- rhombohedral Fe<sub>3</sub>Co<sub>3</sub>Si<sub>2</sub> in R3m, rhombohedral: r2SCAN, from the optical spectrum conduction-electron plasma energy 5.26 eV
- SrRh6Si4 in P-6m2: r2SCAN, from the optical spectrum conduction-electron plasma energy 3.32 eV